Simulation summary

Compound; Symmetry; Theory; Net moment [μB per atom]
Am2 Nb2 O7; Cmc2₁; r2SCAN meta-GGA; 0.0
Fe4 V3; R3̄; r2SCAN meta-GGA; 0.7
Tl3Cr2UTe6; C2/m; r²SCAN+rVV10; 0.8
C₆H₈CoO₄; P2/c; r²SCAN+rVV10; 0.0
Co5 Hf1 P2; Immm; r2SCAN meta-GGA; 0.0
KCuZrF7; Cmcm; r2SCAN meta-GGA; 0.0
In1 O9 Sr3 Ti2; P3̄m1; r2SCAN meta-GGA; 0.1
matlockite-type EuBrF; -; r2SCAN meta-GGA; 2.3